First-principles data

O at an interstitial site in amorphous Ga-Zn oxide (Ga:Zn = 5:1 at. ratio), charge 0, as a peroxide ion, with O bonded to Ga at 1.93 Å, Ga at 1.95 Å, and O bonded to Ga at 2.02 Å, Ga at 2.04 Å; r2SCAN (remark: a learned potential made the glass); d(O–O) 1.471 Å; ω$_{max}$ of the defect (harmonic, host fixed) 870 cm^-1; mean atoms-in-molecules (AIM) charge of that oxygen -0.73 e
a-InGaZnO$_4$ model prepared by cooling at 3 K/ps, Zn atom (bonded to 4 O; 3.67 Å from the defect) at interstitial H (charge -1; as H on metal; nearest metals Ga at 1.7 Å, Zn at 1.9 Å, Ga at 2.4 Å, Ga at 2.6 Å and Ga at 3.2 Å); HSE06 on r²SCAN geometries (remark: such values missed their lab check; a learned potential made the glass; usually not the lowest form at this charge); ⁶⁷Zn C_Q 25.0 MHz
(0001) face of α-quartz (SiO$_2$) carrying 9.7 geminal silanol groups per square nanometre, ordered monolayer of the aminosilane C16H37NSi (O-H* + R-SiMe2(NMe2) → O-SiMe2R* + HNMe2, R = dodecyl), coverage 2.44 molecules nm⁻², 2 per surface cell; rev-vdW-DF2; gauche defect count of the molecular tails 1 per cell; avg. no. of bonds to substrate 1 per molecule; avg. bond length, adsorbate Si to substrate O 1.69 Å
Si_2O≡Si dangling bond near the Si(001)/HfSiO$_4$ interface, 0.6 Å into the Si from interface 2, the lower (001) face of Si against HfSiO4, total charge 0, reaction: Si• + H2O → Si-OH + H; r²SCAN + transition-state theory with a kT/h prefactor (remark: one path at one site in one model; the bonds that change differ from those named; the released atom ends up bonded, not free; the products have a lower arrangement; not checked against measurements); zero-point-corrected log10 of the reverse reaction rate in s⁻¹ at 125 °C 4.8; zero-point-corrected log10 of the reverse reaction rate in s⁻¹ at 400 °C 8.3
vitreous LaAlO$_3$, reaction La-O + NH3 → La-NH2 + H-O of one molecule with one La-O bond, one representative scissile bond (2.33 Å), attacked La centre bound to 7 O, leaving-group O bound to 1 Al and 2 La at 98° and 131° to the scissile bond; rev-vdW-DF2 on r²SCAN+rVV10 geometries (remark: barely checked against measurements; a learned potential made the glass; other bonds change too; probably about 0.2 eV too low, to judge by coupled cluster on molecules; the search is unsure in glasses with a metal); TS energy (relative to the isolated molecule and bare glass) 1.82 eV; E$_a$ (from the molecule's lowest state next to the bond) 0.27 eV
AlSb (space group F-43m), Frank partial of interstitial type, Burgers vector 1/3⟨111⟩, line along ⟨110⟩, fault plane (111), lowest core structure found, dipole array with cores 23 Å apart; r2SCAN (remark: not checked against measurements); minimum Al-Sb bond length at the Al core 2.59 Å; maximum Al–Sb bond length at the Al core 2.84 Å; d$_{min}$(Al-Al) at the Al core 2.68 Å; length of the most extended aluminum–aluminum bond at the aluminum core 2.69 Å
hexafluorobutadiene adsorbed on Si(100)-(2×1), with one H on each dimer atom, adsorbed as the whole molecule, 0.85 per square nanometre; ωB97M-V//r²SCAN+rVV10 (remark: not checked against measurements; at best metastable, as a reacted form is lower in r2SCAN+rVV10); adsorption energy, negative when adsorption is favourable -0.37 eV
gaseous Li(acac), acac: acetylacetonato; PBE0-D3(BJ); dipole moment of the molecule, μ 1.26 D; energy of the highest-lying occupied molecular orbital -6.15 eV; calculated E$_{LUMO}$ − E$_{HOMO}$ 5.49 eV; zero point energy 298.6 kJ mol⁻¹; standard molar entropy at 298 K 370 J/(mol K); harmonic vibrational frequency of the most intense IR band 1523 cm^-1
wurtzite AlN (space group P6$_3$mc), nearest-neighbor Y$_{Al}$–Va$_{Al}$ pair, global-minimum configuration found for each charge state; r2SCAN (remark: not checked against measurements); minimum principal component of the elastic dipole tensor, charge state -3, Fermi level at the valence band maximum (positive for expansion) -11.0 eV; elastic dipole P$_{mid}$ (intermediate eigenvalue, positive for outward expansion of the crystal), charge -3, E$_F$ = VBM 41.3 eV; largest eigenvalue of the defect force-dipole tensor at charge -3, with the Fermi level at the valence band edge (positive when the defect expands the lattice) 43.0 eV
the gas-phase dissociation ZnH(tBu) → Zn(tBu) + H; PBE0-D3(BJ)//ωB97X-D3(BJ) (remark: not checked against measurements); bond dissociation energy at 0 K 3.02 eV
B$_2$H$_6$ on amorphous Al$_2$O$_3$ with fluorine at 7.2 per nm², adsorbed as the whole molecule, 0.90 per square nanometre; rev-vdW-DF2//r²SCAN+rVV10 (remark: not checked against measurements; one small patch, and a learned potential made the glass; the surface is metastable, as it has a lower form); adsorption energy, negative when adsorption is favourable -0.50 eV
hydroxylated monoclinic HfO$_2$(-111) surface (2.3 terminal OH/nm², 2.3 bridging OH/nm²), surface Hf atom (bonded to 6 O, and to N of the adsorbate; 1.7 Å below the adsorbate-free surface's top heavy atom; one of 2 alike) beside intact adsorbed Zr(NMe2)4, surface coverage 0.76 nm⁻²; r²SCAN ΔSCF on r²SCAN+rVV10 geometries (remark: its lab check passed, but had no case like this; at best metastable, as a reacted form is lower; less sure for a transition metal in a compound); XPS chemical shift of Hf 4f7/2 from the substrate component -0.06 eV; ΔBE_initial(Hf 4f7/2) vs. substrate peak -0.02 eV; final-state contribution to the Hf 4f7/2 core-level shift relative to the substrate peak -0.04 eV
cubic Al1 Ir1 (space group Pm-3m), S$_{i}$ defect, H$_2$S/H$_2$ atmosphere at 1 bar per gas, in the absence of compound formation; PBEsol on rescaled r²SCAN geometries (remark: not checked against measurements; the real crystal is probably full of vacancies, unlike this ideal one; the small cell strains the interstitial, raising its energy); log10 of the sulfur solubility (atoms per host atom) at 100 °C -89.0; log10 of the sulfur solubility (atoms per host atom) at 400 °C -50.3; log10 of the sulfur solubility (atoms per host atom) at 800 °C -32.2
CoH(PF$_3$)$_4$(a) → Co(PF$_3$)$_4$(a) + H(a) on CoAl(110)-Al/Co; rev-vdW-DF2; d$_{TS}$(Co-H), breaking bond 2.00 Å; absolute value of the transition-state imaginary frequency, frozen slab 316 cm^-1; net QTAIM charge on the adsorbate in the transition state -0.55 e; ΔE$_{ZPE}$‡ for the forward reaction -0.16 eV
Al(CH$_3$)$_3$ adsorbed on the (110) face of NiAl terminated by both aluminum and nickel and already bearing 22.4 nickel adatoms per square nanometer, periodic surface cell of 0.94 square nanometres; optB88-vdW//rev-vdW-DF2 (remark: the same calculation in rev-vdW-DF2 missed its lab check on clean surfaces; the surface itself rearranges; the program warned about an electronic state; the layer rearranges into a higher form than its reference, and a lower one may exist; an adsorbed state may be short-lived); surface binding energy of the adsorbate, E$_b$ (negative if bound) -2.37 eV; shift in adsorption energy vs. the clean surface (positive if weaker) -1.44 eV
pristine ruthenium (0001) substrate, surface Ru atom (bonded to 9 Ru, and to B and Cl of the adsorbate; 0.1 Å above the adsorbate-free surface's top heavy atom; one of 3 alike) beside intact adsorbed BCl3, surface coverage 0.99 nm⁻²; RPBE ΔSCF on r²SCAN+rVV10 geometries (remark: its lab check passed, but had no case like this; at best metastable, as a reacted form is lower); BE(Ru 3d5/2) relative to the Fermi edge with single-line experimental calibration 279.76 eV; XPS chemical shift of Ru 3d5/2 from the substrate component -0.23 eV
substitution step from [AsO$_2$(OH)$_2$]⁻ to [AsO$_2$(C$_2$H$_3$O$_2$)(OH)]⁻ in water (C$_2$H$_4$O$_2$ consumed, H$_2$O released), ligand, in any protonation state: acetate; DLPNO-CCSD(T)/CBS//B3LYP-D4 plus ωB97M-V/SMD solvation with no outer waters (remark: not checked against measurements, and ωB97M-V/SMD's mean absolute error on binding constants is 8.1 log units); log K value for the reaction at 25 °C -3.6
transition state of the gas-phase protolysis MoO2Cl2 + (CH3)2NNH2 → MoO2(CH3N(CH3)NH)Cl + HCl, singlet pathway; ωB97X-D3(BJ); d(H–Cl) of the forming bond 1.61 Å; BO_Mayer(H–Cl) of the forming bond 0.52
amorphous Si3N4 with 4.3 NH2 and 4.3 NH per nm², carrying the product of N-H* + Ru(EtCp)(dmpd) → N-Ru(EtCp)* + Hdmpd, reaction Ru(EtCp)* + H2 → RuH(EtCp)* + H* (with that H on an atom that held the fragment), 1.16 nm² periodic slab model; r²SCAN+rVV10 (remark: not checked against measurements; a higher saddle may lie on the way; an unconfirmed saddle; its edge-sharing tetrahedra may be unusually reactive; one patch of a glass that a learned potential made; the precursor's own reaction is doubtful; the reference surface relaxed to a lower form; the slab has a lower form); transition-state energy relative to the separated reactants 0.62 eV
gas-phase dissociative electron attachment e⁻ + guan → (CH3)2NC(N)NCH(CH3)2 + iPr⁻, parent molecule: the neutral radical of the N,N'-diisopropyl-2-dimethylamidoguanidinato ligand; ωB97M-V//ωB97X-D3(BJ) (remark: not checked against measurements); thermodynamic energy threshold E$_{thr}$ at 0 K 3.38 eV
gaseous AlCl2(SH), name: dichloro(sulfanyl)aluminium; ωB97X-D3(BJ); Al–Cl interatomic distance (central atom to ligand) 2.077 Å; interatomic distance d(Al-S) 2.150 Å; Cl–Al–Cl angle 120 deg; minimum Cl-Al-S angle 119 deg; widest Cl–Al–S angle 121 deg
Al$_{0.67}$Sc$_{0.33}$N:Be (rock salt, 18.8 cation% Be, 6.25% of N sites vacant for charge compensation), unstressed, disorder represented by a single Al$_{23}$Sc$_{16}$Be$_9$N$_{45}$ quasirandom cell; r²SCAN+rVV10; average QTAIM atomic charge of Al 2.52 e; average QTAIM atomic charge of Sc 1.88 e; average QTAIM atomic charge of Be 1.72 e; average QTAIM atomic charge of N -2.30 e
the gas-phase dissociative electron attachment e⁻ + GeF(NH2)3 → Ge(NH2)3 + F⁻; B2GP-PLYP-D3(BJ)//ωB97X-D3(BJ) (remark: not checked against measurements); thermodynamic energy threshold E$_{thr}$ at 0 K 2.26 eV
[TiO(HPO$_4$)(H$_2$O)$_4$](aq), distorted octahedral, singlet, ligand bound by 1 phosphoryl O, protonated at phosphoryl O; ligand, in any protonation state: phosphate; ωB97M-V/SMD//B3LYP-D4 with no outer waters; Wiberg bond order from Ti to the ligand's phosphoryl O 0.69; Wiberg bond index (WBI) of the Ti–oxo bond 1.97; lowest Ti–OH2 Wiberg bond index 0.17; highest Wiberg bond index (WBI) between Ti and a coordinated water molecule 0.38
reaction IrCp(CO)2* → Ir(CO)2* + (Cp)* on Ir(211); r²SCAN+rVV10//rev-vdW-DF2 (remark: the same calculation in rev-vdW-DF2 missed its lab check; the barrier may be too low, as DFT didn't follow the whole path; it probably has a faster way to split; an earlier saddle may be higher; the top lies below the separated reactants or products); TS energy vs. gas-phase reactant -5.56 eV
neutral aqueous hydrolysis of Si(OSiH$_3$)$_2$Cl–OSiH$_3$ (a cluster mimicking SiO$_2$) at the Si–O bond, associative pathway in pure water, 3 extra explicit H2O; LC-ωPBE-D3(BJ)/SMD//B3LYP-D4 (remark: this method missed its lab check); Gibbs free energy of the fourth transition state (Si-O bond cleavage) relative to the separated reactants at 25 °C 59.6 kJ mol⁻¹; ΔG of the product complex vs. separated reactants (25 °C) 27.5 kJ mol⁻¹
a-InGaZnO (In:Ga:Zn = 1:4:1), random atom, without defects; HSE06 ΔSCF on r²SCAN geometries (remark: not checked against measurements; a learned potential made the glass); avg. ΔBE(Ga 2p) (4 sites, vs. mean Ga BE of the defect-free film) -0.07 eV; Ga 2p core-level shift (CLS) from the mean Ga 2p BE of the defect-free film, minimum across 4 sites -0.27 eV; Ga 2p core-level binding energy shift relative to the Ga average in the defect-free film (maximum over 4 sites) 0.02 eV; 1σ spread of the Ga 2p core-level binding-energy shift over 4 sites 0.13 eV; avg. ΔBE(In 3d) (4 sites, vs. mean In BE of the defect-free film) -0.15 eV; In 3d core-level shift (CLS) from the mean In 3d BE of the defect-free film, minimum across 4 sites -0.46 eV
I41/amd TiO$_2$ (anatase) as a freestanding (101) slab 4 cation layers thick, lattice relaxed parallel to the surface, original as-cut areas, both faces bare; one-shot HSE06 on r²SCAN+rVV10 orbitals and geometries (remark: not checked against measurements; one-shot gaps come out too wide in this compound; the k-mesh can miss a band edge); mean electron affinity of the two faces 4.12 eV; calculated E$_g$ (counting any surface states) 4.32 eV
H at an interstitial site in amorphous In-Zn oxide (In:Zn = 1:3 at. ratio); HISS (remark: a learned potential made the glass; not checked against measurements; some of its traps are shallow in r2SCAN, and may ionise in a larger cell); standard deviation across sites of the energy of a hydroxyl next to two trapped electrons relative to the hydride in charge state -1 0.50 eV
the gas-phase reaction H2O + cyclo[OSiH2OSiH2OSiH2] → HOSiH2OSiH2OSiH2OH, second reactant: a molecular model of a siloxane ring of three Si; surface modeled: silica; ωB97M-V//ωB97X-D3(BJ); Eckart-barrier tunneling enhancement factor at the highest saddle point at 100 °C 1.3; Eckart-barrier tunneling enhancement factor at the highest saddle point at 200 °C 1.2; Eckart-barrier tunneling enhancement factor at the highest saddle point at 300 °C 1.1; Eckart-barrier tunneling enhancement factor at the highest saddle point at 400 °C 1.1
CaF2-type CoSi$_2$, nearest-neighbor Ti$_{Co}$–Va$_{Co}$ pair, most stable configuration on the diffusion path; PBEsol (remark: not checked against measurements); minimum principal component of the elastic dipole tensor (positive = expansive) 3.0 eV; middle principal value of the elastic dipole tensor P$_{ij}$ (positive = expands the crystal) 5.0 eV; highest principal component of the elastic dipole tensor, P$_{max}$ (positive for expansion of the host) 5.7 eV
loss of one H atom from adsorbed CHNH to the surface, forming HCN* and H*, on Si-terminated Mo$_3$Si(110); RPBE//rev-vdW-DF2; forward barrier E$_a$,fwd, referenced to the adsorbed reactant 1.39 eV